Calculated properties

AlNbO4 (P2), P substituting for O (site 4 of 6), 1 in 24 by SCAN+rVV10 (remark: doubtful: it includes the strain energy of another functional's geometry) → substitution energy 6.38 eV
intermetallic InBi (010) (Pmmn, no. 59), 14.1 Å film by HISS+SOC (remark: doubtful) → density of states within about 0.2 eV of the Fermi level 0.411 states/eV per atom
scandium aluminum germanide ScAlGe (P4/nmm, no. 129), (100) surface, 11.6 Å film by HISS → computed band gap 0.00 eV
Hg3Zn2Se2Te3 (Cm), neutral Zn vacancy (next to 2 Se and 2 Te), 30-atom cell, from the pure elements by r2SCAN+rVV10+SOC (remark: doubtful: it includes the strain energy of another functional's geometry) → formation energy 1.97 eV
SnGeSeTe (Cc), (010) surface, 4.2 Å film by HSE06 → electron affinity 3.74 eV
intermetallic MoPd5 (010) (Cmmm, no. 65), 5.8 Å film by HSE06 → computed band gap 0.00 eV
calcium magnesium tungsten nitride Ca2MgWN4 (Pmn2_1, no. 31), (010) surface, 12.8 Å film by HSE06 → mean distance to the nearest neighbour 1.983 Å, distance between the film's outermost nuclei 10.34 Å, shortest distance between two atoms 1.825 Å
intermetallic Ta2W2MoRu5 (P2/m, no. 10), neutral tantalum-site vacancy (VTa), 30-atom cell by r2SCAN+SOC → density of states within about 0.4 eV of the Fermi level 0.486 states/eV per atom